According to r²SCAN, NiCu9 (Cm) (-3% uniaxial strain along [001]) has a density of states within about 0.2 eV of the Fermi level of 0.356 states/eV per atom, an energy relative to the unstrained cell of 4.196 meV/atom and a uniaxial stress, positive in tension of -3.625 GPa.

At the PBEsol level, Lu3O (P63/mcm) (+0.8% biaxial strain in the (10-10) plane) shows a density of states within about 0.2 eV of the Fermi level of 0.923 states/eV per atom, an energy relative to the unstrained cell of 1.175 meV/atom and a mean in-plane stress, positive in tension of 1.162 GPa.

At the SCAN level, TiTa2Ge2 (P4/mbm) (+6.75% shear strain between [001] and [100]) shows a density of states within about 0.2 eV of the Fermi level of 0.312 states/eV per atom, an energy relative to the unstrained cell of 29.02 meV/atom and a shear stress of 8.586 GPa.

At the PBEsol level, rutile VO2 (P42/mnm) (+1.2% uniaxial strain along [110]) shows a density of states within about 0.2 eV of the Fermi level of 0.515 states/eV per atom, a spin polarisation near the Fermi level of 79.77 %, a largest spin moment on one atom of 1.020 μB, an energy relative to the unstrained cell of 1.887 meV/atom and a uniaxial stress, positive in tension of 5.473 GPa.